Calculated properties

* the gas-phase ligand exchange GeCl4 + SiH2Cl2 → GeHCl3 + SiHCl3: transition-state theory with Eckart tunneling on r²SCAN-D4//ωB97X-D3(BJ) (remark: not checked against measurements) log10 rate constant (cm3 molecule-1 s-1, 100 °C, high-P limit) -36.1, log10 rate constant (cm3 molecule-1 s-1, 200 °C, high-P limit) -31.6, log10 rate constant (cm3 molecule-1 s-1, 300 °C, high-P limit) -28.7, log10 rate constant (cm3 molecule-1 s-1, 400 °C, high-P limit) -26.7
* Re-for-Ta substitution in amorphous TaN, site-averaged: RPBE on r²SCAN geometries (remark: not checked against measurements; a learned potential made the glass; other atoms move most in some hops; some hops differ from the host atom's; sites were chosen for an easy hop of the host's atom) ΔEa vs Ta self-diffusion, vacancy hop (barrier difference − binding) -0.38 eV
* a Si dangling bond (backed by two Ge and one O) near the interface of HfO2/SiO2 on Si0.75Ge0.25(001) strained to Si, 0.4 Å into the Si0.75Ge0.25 from interface 4, the lower (001) face of Si0.75Ge0.25 against SiO2, total charge 0, reaction: Si• + NH3 → Si-NH2 + H: LC-ωPBE (remark: one path at one site in one model; the bonds that change differ from those named; the end was held apart, and is no minimum; the released atom ends up bonded, not free; not checked against measurements) final-state energy on the reaction path, measured from the unreacted neutral dangling bond and isolated NH3 0.27 eV
* beta-Si3N4, oxygen–carbon defect pair (O(N)–C(N)), energetically preferred configuration in each charge state: DD-r²SCAN (remark: not checked against measurements) relaxation volume in charge state 0 2.0 Å3, rate of change of formation energy with (001) in-plane biaxial tensile strain at charge 0 -21 meV/%, strain derivative of the defect formation energy for uniaxial stress along [100] (tensile strain positive), charge state 0, minimum over defect orientations -45 meV/%, strain derivative of the defect formation energy for uniaxial stress along [100] (tensile strain positive), charge state 0, maximum over defect orientations 53 meV/%
* In-Zn-O in the amorphous phase (In:Zn at. ratio 1:2), In atom (neighbours O at 2.14, 2.17, 2.19, 2.24, 2.25 and 2.36 Å; nearest metal In at 3.13 Å; 2.77 Å from the defect) at interstitial H (charge +1; as a hydroxyl; nearest metals Zn at 2.3 Å, Zn at 2.4 Å, In at 2.4 Å, Zn at 2.4 Å and In at 2.8 Å): HSE06 ΔSCF on r²SCAN geometries (remark: not checked against measurements; a learned potential made the glass; without the cell's charged background, about 0.2 eV higher per unit of positive charge) In 3d binding energy relative to the average for indium in the defect-free film 0.32 eV
* AlHF2* dissociation to AlF2* + H* at the (111) surface of iridium: harmonic transition-state theory on RPBE//rev-vdW-DF2 (remark: no saddle was found on the path) common logarithm of the rate constant of the back reaction in s⁻¹ per site, at 300 °C and unit coverages 12.9, log10 of the reactive uptake coefficient per gas-surface collision at T = 300 °C 0.0
* Si(001)/SiO2/HfO2 stack, Si dangling bond (backed by three Si) (charge 0; spin moment 1 μB; 0.7 Å into the Si from the Si/SiO2 interface at the channel's lower face; nearest its centre are Si at 0.0 Å, Si at 2.3 Å and Si at 2.3 Å) in a stack: PBEsol on HSE06 geometries (remark: atoms' shifts narrowly missed their lab check; one small model of the interface) defect-induced initial-state O 1s core-level shift for one atom 3.7 Å from the defect center -0.01 eV, defect-induced ΔEB(Si 2p) (initial state, averaged over 2 atoms 3.7 Å from the defect center) -0.05 eV, defect-induced ΔEB(Si 2p) (initial state, averaged over 2 atoms 3.8 Å from the defect center) -0.04 eV, defect-induced ΔEB(Si 2p) (initial state, averaged over 2 atoms 4.0 Å from the defect center) -0.03 eV
* dissociative ionization of gaseous TiF2(OH) by electron impact to give TiF2 + OH⁺ + 2 e⁻: ωB97M-V//ωB97X-D3(BJ) (remark: not checked against measurements) minimum energy thermochemically required for the reaction at 0 K 18.10 eV